Calculated properties

We ran DFT-r2SCAN on Y3Ga3Al (C2/m) and found that its shortest Ga–Ga bond length is 2.57 angstrom, its first-neighbor distance r(Ga–Al) is 2.58 angstrom and its first-neighbor distance r(Y–Ga) is 3.02 angstrom.

We ran DFT-r2SCAN on La(OH)S (P21/m) and found that its first-neighbor distance r(O–H) is 0.97 angstrom, its first-neighbor distance r(La–O) is 2.49 angstrom and its first-neighbor distance r(La–S) is 2.89 angstrom.

When the La-Mg-Zn compound LaMgZn₁₀ (Pmmm, #47) is calculated with DFT-r2SCAN, the shortest Zn–Zn bond length is 2.54 angstrom, the first-neighbor distance r(Mg–Zn) is 2.80 angstrom and the first-neighbor distance r(La–Zn) is 3.17 angstrom.

We ran DFT-r2SCAN on the Y-Cu-Ga compound Y₄CuGa₁₂ (Im3̄m, #229) and found that its first-neighbor distance r(Cu–Ga) is 2.54 angstrom, its shortest Ga–Ga bond length is 2.76 angstrom and its first-neighbor distance r(Y–Ga) is 3.03 angstrom.

We ran r2SCAN+rVV10 on the thallium mercury iodide TlHgI (P4/nmm, #129) and found that its first-neighbor distance r(Tl–I) is 3.33 angstrom and its shortest Hg–Hg bond length is 3.40 angstrom.

When TiTeS (C2/m) is calculated with r2SCAN+rVV10, the first-neighbor distance r(Ti–S) is 2.42 angstrom and the first-neighbor distance r(Ti–Te) is 2.76 angstrom.

We ran r2SCAN+rVV10 on the platinum rhodium sulfide PtRhS₄ (C2/m, #12) and found that its first-neighbor distance r(Rh–S) is 2.36 angstrom and its first-neighbor distance r(Pt–S) is 2.38 angstrom.

When the zinc chromium titanium sulfide ZnCrTiS₄ (Imma, #74) is calculated with DFT-r2SCAN, the first-neighbor distance r(Zn–S) is 2.31 angstrom, the first-neighbor distance r(Cr–S) is 2.43 angstrom and the first-neighbor distance r(Ti–S) is 2.47 angstrom.

When the Mo-Rh-Pd compound MoRh₆Pd (P4/mmm, #123) is calculated with DFT-r2SCAN, the first-neighbor distance r(Mo–Rh) is 2.67 angstrom, the shortest Rh–Rh bond length is 2.67 angstrom and the first-neighbor distance r(Rh–Pd) is 2.71 angstrom.

When the thallium plutonium chloride TlPuCl₆ (R3̄, #148) is calculated with r2SCAN+rVV10, the first-neighbor distance r(Pu–Cl) is 2.51 angstrom and the first-neighbor distance r(Tl–Cl) is 3.15 angstrom.

We ran r2SCAN+U on the silver chromium fluoride Ag₂CrF₆ (P4₂/mnm, #136) and found that its first-neighbor distance r(Cr–F) is 1.88 angstrom and its first-neighbor distance r(Ag–F) is 2.25 angstrom.

When the Sc-Mg-Sn compound Sc₂MgSn₃ (C2/c, #15) is calculated with DFT-r2SCAN, the first-neighbor distance r(Sc–Sn) is 2.98 angstrom and the first-neighbor distance r(Mg–Sn) is 2.99 angstrom.

We ran DFT-r2SCAN on the thallium mercury aluminum fluoride TlHgAlF₆ (Imma, #74) and found that its first-neighbor distance r(Al–F) is 1.79 angstrom, its first-neighbor distance r(Hg–F) is 2.19 angstrom and its first-neighbor distance r(Tl–F) is 2.94 angstrom.

We ran r2SCAN+U on H₃NiO₇STb (P2₁2₁2₁, #19) and found that its first-neighbor distance r(H–O) is 0.96 angstrom, its first-neighbor distance r(S–O) is 1.47 angstrom, its first-neighbor distance r(Ni–O) is 2.01 angstrom and its first-neighbor distance r(Tb–O) is 2.34 angstrom.

We ran DFT-r2SCAN on the magnesium titanium sulfide MgTi₅S₁₀ (P1̄, #2) and found that its first-neighbor distance r(Ti–S) is 2.36 angstrom and its first-neighbor distance r(Mg–S) is 2.56 angstrom.

When Co2Ti3Nb(PO4)6 (R3) is calculated with r2SCAN+U, the first-neighbor distance r(P–O) is 1.50 angstrom, the first-neighbor distance r(Ti–O) is 1.89 angstrom, the first-neighbor distance r(Nb–O) is 1.96 angstrom and the first-neighbor distance r(Co–O) is 2.18 angstrom.